{"formula": "TiAg", "sg": "Pmma", "case": "+2.4% biaxial strain in the (010) plane", "xc": "HSE03", "remark": "doubtful", "energy relative to the unstrained structure [meV per atom]": 11.18}
{"formula": "AlB2P3", "sg": "P3m1", "case": "+0.75% uniaxial strain along [0001]", "xc": "OFR2", "energy relative to the unstrained structure [meV per atom]": 0.697, "σ_uniaxial (tensile > 0) [GPa]": 2.229}
{"formula": "Al3PAsSb", "sg": "Cm", "case": "+6.75% shear strain between [010] and [001]", "xc": "PET-OMat-S+D3(BJ) (machine-learned potential)", "energy relative to the unstrained structure [meV per atom]": 13.10, "shear stress component [GPa]": 2.625}
{"formula": "tetragonal ordered Si0.125Ge0.875", "sg": "P-4m2, tetragonal", "case": "uniaxial strain ε = -2% along [110]", "xc": "PET-OMAD-S (machine-learned potential)", "energy relative to the unstrained structure [meV per atom]": 2.126, "σ_uniaxial (tensile > 0) [GPa]": -1.508}